CdCu2SSe3Sn (Cm); hybrid DFT (HSE06) (remark: doubtful); theoretical max. energy gap near EF: 0.819 eV